Computed values

Fd-3m La2Sn2O7(100) on P63mc GaN(11-20) was studied in r2SCAN+rVV10, where its work of separation equals 1.44 J m-2. Within HSE06 with spin–orbit coupling, GeSi2As3 in C2/m is found to have an undoped thermopower at 600 K with ∇T along the direction of best electrical conduction of 11 μV/K. Within HSE, V_P in MoFe2P12 in Pbcn (site 8d at 0.17 0.02 0.8) (remark: further charges may be stable) is found to have an acceptor ionization energy (0/-1) of 0.43 eV and a (0/-1) level's depth below the conduction band minimum of 0.21 eV. Within r²SCAN, AgIr2S4 in Fd-3m is found to have a zz component of the Ir electric-field-gradient tensor in its principal axis system of -12.0 ×10²¹ V/m², an Ir-site field-gradient asymmetry parameter of 0.00, an absolute value of the nuclear quadrupole coupling constant of iridium of 237 MHz and a max. NQR freq. (Ir) of 119 MHz. Within r2SCAN with spin–orbit coupling, SrRhCu3 in Cmcm is found to have a Rh orbital moment for magnetization along the a axis of 0.043 μB and an orbital magnetic moment of rhodium with spins along the b axis of 0.045 μB. Within r2SCAN with hybrid band edges, amorphous Sc0.7Ge0.3O1.65 on GaN (remark: a learned potential made the glass; this method failed a lab check: barrier for electrons) is found to have an electron barrier height of 1.485 eV. Within r2SCAN+rVV10 with HSE06 band edges, the tetragonal Bi2O2Te(103)/orthorhombic Sb2Se3(101) interface is found to have a band offset CBM(Bi2O2Te) − CBM(Sb2Se3) of -0.89 eV. Within GW (G0W0@r2SCAN), Ag2GeTeO6 in R3 is found to have a calculated bandgap energy of 2.68 eV. SrRhN in P42/mmc was studied in r²SCAN, where its VLT (10 nm film) equals 54 %. O_i in LiTaO3 in Pnma (in the growth that favours it most) was studied in r2SCAN with HSE06 band edges (remark: further charges may be stable), where its energy of formation for net charge +2 with the electron chemical potential at the VBM equals 0.88 eV, its energy of formation for net charge +1 with the electron chemical potential at the VBM equals 1.99 eV, its energy of formation for net charge 0 with the electron chemical potential at the VBM equals 3.05 eV, its energy of formation for net charge -1 with the electron chemical potential at the VBM equals 5.45 eV and its energy of formation for net charge -2 with the electron chemical potential at the VBM equals 7.54 eV. Within r²SCAN, MoRhPdPt in P4mm is found to have a zz component of the Pt electric-field-gradient tensor in its principal axis system of 4.51 ×10²¹ V/m² and a Pt-site field-gradient asymmetry parameter of 0.00. Within r²SCAN, NbAuIn2 in P4/mmm is found to have an absolute value of the nuclear quadrupole coupling constant of gold of 311 MHz and a max. NQR freq. (Au) of 155 MHz.